Formula; Symmetry; Method; Remark; Debye temperature (elastic) [K]
LuScY2O6; Cm; DFT-PBEsol; -; 338.6
ordered In0.25Ga0.25Al0.5Sb; Pm; DFT (LDA); -; 257.1
Cd4Te3Se; P-43m; PET-OMAD-S (machine-learned potential); -; 158.1
AlScO3; R3c; DFT-PBEsol; -; 779.9
AlHf3C; Cmcm; PET-OMAD-S (machine-learned potential); -; 343.1
ordered Zn0.25Cd0.75O; P-43m; MACE-MPA-0 (machine-learned potential); -; 248.8
CuAgBr2; R3m; DFT-PBE; -; 109.7
Ba3Zr2TiO9; P-3m1; MACE-MPA-0+D3(BJ) (machine-learned potential); -; 527.7
Li6AsPO8; Pm; MACE-MPA-0+D3(BJ) (machine-learned potential); -; 585.2
HfTiN2O; Cc; SevenNet-l3i5 (machine-learned potential); -; 485.1
ordered Ba0.5Sr0.25Ca0.25TiO3; I4/mmm; MACE-MPA-0 (machine-learned potential); -; 619.9
ordered Sn0.25Ge0.75; Fmm2; PET-OMAD-S (machine-learned potential); -; 220.2
ordered Al0.25In0.25Ga0.5Sb; Pm; DFT-PBE; doubtful; 225.7
HfSn2GeO8; P2/m; DFT-PBEsol; -; 540.5
RbNaO2; Pmmn; MACE-MPA-0 (machine-learned potential); -; 255.5
ordered LiMg0.5Hg0.5; P4/mmm; AM05; -; 240.8